Computed values

| compound | case | functional | remark | result |
|---|---|---|---|---|
| the aqueous equilibrium [Fe(H2O)6]²⁺ + C2H4O7P2⁴⁻ ⇌ [Fe(C2H4O7P2)(H2O)4]²⁻ + 2 H2O | ligand, in any protonation state: 1-hydroxyethane-1,1-diphosphonate | PBE0-D3(BJ)/SMD//B3LYP-D4 with 12 explicit outer waters | the same calculation in ωB97M-V/SMD missed its lab check; the method's mean absolute error on like measurements is 2.2 log units | log10 of the binding constant at 25 °C 16.7 |
| equilibrium in water between reactants [Au(H2O)2]⁺ + C6H5N3 and products [Au(C6H5N3)(H2O)]⁺ + H2O | ligand, in any protonation state: benzotriazole | r²SCAN-D4/SMD//B3LYP-D4 with no outer waters | the same calculation in ωB97M-V/SMD missed its lab check; the method's mean absolute error on like measurements is 8.8 log units | log10 of the binding constant at 25 °C 11.2 |
| aqueous-phase displacement of H2O from the [AlCl(H2O)5]²⁺ ion by Cl⁻ to form [AlCl2(H2O)4]⁺ | - | r²SCAN-D4/SMD//B3LYP-D4 with no outer waters | the same calculation in ωB97M-V/SMD missed its lab check; the method's mean absolute error on like measurements is 8.8 log units; a structure keeps a stray imaginary mode | log10 of the binding constant at 25 °C 6.1 |
| the aqueous equilibrium [Al(H2O)6]³⁺ + C6H4O2²⁻ ⇌ [Al(C6H4O2)(H2O)4]⁺ + 2 H2O | ligand, in any protonation state: catecholate | ωB97M-V/SMD//B3LYP-D4 with 12 explicit outer waters | this method missed its lab check; the method's mean absolute error on like measurements is 1.8 log units | log10 of the binding constant at 25 °C 20.5; standard Gibbs energy of reaction at 25 °C -116.9 kJ/mol |
| reaction [Au(H2O)4]³⁺ + C2H4NO2⁻ ⇌ [Au(C2H5NO2)(OH)(H2O)2]²⁺ + H2O in aqueous solution | ligand, in any protonation state: glycinate | r²SCAN-D4/SMD//B3LYP-D4 with 12 explicit outer waters | the same calculation in ωB97M-V/SMD missed its lab check; the method's mean absolute error on like measurements is 1.9 log units; a structure keeps a stray imaginary mode | log10 of the binding constant at 25 °C 17.2 |
| displacement of 4 H2O from aqueous [Co(C6H4O2)(H2O)4] by C6H4O2²⁻ to form [Co(C6H4O2)2]²⁻ | ligand, in any protonation state: catecholate | ωB97M-V/C-PCM//B3LYP-D4 with no outer waters | the same calculation in ωB97M-V/SMD missed its lab check | log10 of the binding constant at 25 °C 28.6 |
| [Al(H2O)6]³⁺(aq) + C4H4O4²⁻(aq) ⇌ [Al(C4H4O4)(H2O)5]⁺(aq) + H2O | ligand, in any protonation state: succinate | LC-ωPBE-D3(BJ)/SMD//B3LYP-D4 with no outer waters | the same calculation in ωB97M-V/SMD missed its lab check; the method's mean absolute error on like measurements is 8.8 log units | log10 of the binding constant at 25 °C 21.3 |
| the aqueous equilibrium [Bi(H2O)8]³⁺ + C3H3N2⁻ ⇌ [Bi(C3H4N2)(OH)(H2O)5]²⁺ + 2 H2O | ligand, in any protonation state: imidazole | PBE0-D3(BJ)/SMD//B3LYP-D4 with 12 explicit outer waters | the same calculation in ωB97M-V/SMD missed its lab check; the method's mean absolute error on like measurements is 2.2 log units | log10 of the binding constant at 25 °C 17.3 |
| reaction [Fe(H2O)6]³⁺ + C3H6NO2⁻ ⇌ [Fe(C3H7NO2)(OH)(H2O)4]²⁺ + H2O in aqueous solution | ligand, in any protonation state: β-alaninate | ωB97M-V/SMD//B3LYP-D4 with 12 explicit outer waters | this method missed its lab check; the method's mean absolute error on like measurements is 1.8 log units | log10 of the binding constant at 25 °C 11.0; standard Gibbs energy of reaction at 25 °C -62.7 kJ/mol |
| solution-phase equilibrium C2H7NO + [Co(C2H7NO)(H2O)4]²⁺ ⇌ [Co(C2H7NO)2(H2O)2]²⁺ + 2 H2O (solvent: water) | ligand, in any protonation state: ethanolamine | ωB97M-V/C-PCM//B3LYP-D4 with no outer waters | the same calculation in ωB97M-V/SMD missed its lab check | log10 of the binding constant at 25 °C 7.2 |
| aqueous equilibrium [Ce(H2O)8]³⁺ + NO3⁻ ⇌ [Ce(NO3)(H2O)8]²⁺ | ligand, in any protonation state: nitrate | ωB97M-V/SMD//B3LYP-D4 with no outer waters | this method missed its lab check; the method's mean absolute error on like measurements is 8.1 log units | log10 of the binding constant at 25 °C 1.0; standard Gibbs energy of reaction at 25 °C -5.7 kJ/mol |
| displacement of 3 H2O from aqueous [Ru(H2O)6]³⁺ by one C6H8N3O2⁻ anion to form [Ru(C6H8N3O2)(H2O)3]²⁺ | ligand, in any protonation state: L-histidinate | PBE0-D3(BJ)/SMD//B3LYP-D4 with no outer waters | the same calculation in ωB97M-V/SMD missed its lab check; the method's mean absolute error on like measurements is 8.8 log units | log10 of the binding constant at 25 °C 45.9 |